DFT results

At the PBEsol ΔSCF on r2SCAN geometries level, Cl on O's site next to S on O's site in β-Ga2O3 (space group C2/m) (charge +1, on the O site with 3 Ga at 1.84 to 1.94 Å, atom: Cl with 3 Ga at 2.26 to 2.47 Å and 3 O at 2.82 to 2.91 Å, part of the defect) (remark: such values missed their lab check, which had only other elements) shows a core-level Cl 2p binding-energy shift (relative to Cl on O's site at charge +1) of -0.08 eV. According to PBEsol ΔSCF on r2SCAN geometries, Zr-site Hf paired with O-site Cl in monoclinic ZrO₂ (space group P2₁/c) (charge +1, on the O site with 3 Zr at 2.05 to 2.16 Å, atom: Cl with 1 Hf at 2.42 Å, 4 Zr at 2.43 to 3.30 Å and 9 O at 2.65 to 3.07 Å, part of the defect) (remark: such values missed their lab check, which had only other elements) has a core-level Cl 2p binding-energy shift (relative to Cl on O's site at charge +1) of 0.04 eV. According to PBEsol ΔSCF on r2SCAN geometries, Cl on C's site next to Ti on Si's site in 4H-SiC (space group P63mc) (4H polytype, charge +3, on the C site with 4 Si at 1.89 Å and the Si site with 4 C at 1.88 to 1.89 Å, atom: Cl with 3 Si at 2.29 to 2.30 Å and 1 Ti at 2.53 Å, part of the defect) (remark: such values missed their lab check, which had only other elements) has a core-level Cl 2p binding-energy shift (relative to Cl on C's site at charge +3) of -0.19 eV.